Computed values

crystal & case & functional & remark & result \\
\hline
the reaction N2H4* → NH2NH* + H* on Ru(0001) precovered with 0.6 cymene per nm² & 1.59 nm² cell, cymene: p-cymene & RPBE//rev-vdW-DF2 & not checked against measurements & energy change of the surface reaction, each species adsorbed on its own -0.65 eV \\
surface step HCOOH* + I* → HCOO* + HI* on the (321) face of molybdenum & - & r²SCAN+rVV10//rev-vdW-DF2 & not checked against measurements & energy change of the surface reaction, each species adsorbed on its own 1.26 eV \\
amorphous SiO$_2$ surface bearing 4.1 OH groups per nm² & reaction O-H* + O-HfBr3* → (O)2HfBr2* + HBr (later ligand exchange; following O-H* + HfBr4 → O-HfBr3* + HBr; the grafted Hf is bonded to one O and one OH of the surface), 1.45 nm² cell & ωB97M-V//r²SCAN+rVV10 & not checked against measurements; one patch of a glass that a learned potential made & energy change of reaction, final state = separated products 0.84 eV; ΔE$_{rxn}$ (separated products, best site found) 0.77 eV; surface reaction energy excluding product desorption 0.39 eV; E$_{des}$ (product) 0.45 eV \\